First-principles data

Compound; Symmetry; Theory; G [GPa]; Elastic modulus [GPa]
CoCrO3; R-3; r2SCAN+U; 137; 344
V3WRe5Al; I4/mmm; DFT-LDA; 143; 372
Zr3MoN6; #206; r2SCAN meta-GGA; 116; 298
BaSr4Zn2HfN6; #129; DFT (PBEsol); 33; 88
YBi2Mn3O11; #201; r2SCAN meta-GGA; 84; 216
W35C37; #187; r2SCAN meta-GGA; 253; 626
CaHf2GeO7; #63; r2SCAN meta-GGA; 124; 310
BaScSn; P4/nmm; r2SCAN+rVV10; 20; 50